We ran hybrid DFT (HSE06) on polar orthorhombic (Pca21) Hf0.5Zr0.5O2 with Lu on 6.25% of the cation sites and Ta on 6.25% of the cation sites (stress-free, one quasi-random Hf14Zr14Lu2Ta2O64 cell) and found that its average low-frequency dielectric constant at constant strain is 23.0, its static dielectric constant along the long a axis at fixed strain is 20.0, its ε_22(0), electronic plus ionic, at fixed strain is 25.2 and its polar-axis (c) static dielectric constant, strain-clamped is 23.9.

When the reaction Mo((CH3)3CN)2(N(CH3)2)2(g) + 2 SiH4(g) → MoSi2(s) + (CH3)3CNH2(g) + CH3C(CH2)CH3(g) + 2 CH3NCH2(g) + 3 H2(g) + NH3(g) is calculated with r2SCAN+rVV10//rev-vdW-DF2 (remark: this method missed its lab check, putting depositions too far uphill), the reaction energy without zero-point or thermal corrections is -0.23 eV, the ΔG_rxn (200 °C, each gas at 1 bar) is -3.64 eV, the ΔG_rxn (300 °C, each gas at 1 bar) is -4.31 eV and the ΔG_rxn (400 °C, each gas at 1 bar) is -4.99 eV.

We ran LC-ωPBE-D3(BJ)/SMD//B3LYP-D4 on rupture of the Hf–O bond of Hf(OH)3-OHf(OH)3 (a molecular model of HfO2) on attack by acetic acid in water (1 M etchant, 3 more waters treated explicitly, bond from the metal to the incoming group forms first) (remark: this method missed its lab check; in ωB97M-V/SMD it lies below a neighboring minimum, so is no barrier from that side; includes the metal's uptake of water; the metal may hold too few waters; forms with a further bridge, which can be much lower, were left out) and found that its G(TS2) − G(separated reactants) for H transfer at 25 °C is -108.7 kJ mol⁻¹.

When a Zn atom (bonded to 4 O; 3.83 Å from the defect) at an O vacancy (charge 0; the missing O was bonded to 2 Ga and 2 Zn; nearest metals Ga at 1.4 Å, Ga at 1.6 Å, Zn at 2.3 Å, Zn at 2.8 Å and Zn at 2.9 Å) in amorphous GaZnO_x (Ga/Zn = 1/1) is calculated with HSE06 on r2SCAN geometries (remark: such values missed their lab check; a learned potential made the glass), the C_Q (e²qQ/h) of ⁶⁷Zn is -18.0 MHz.